Crystal, Symmetry, Case, Theory, Calculated lowest direct bandgap [eV]
monoclinic Ga₂Al₃BAs₆, Cm, +1.2% (010) biaxial strain, r2SCAN, 0.769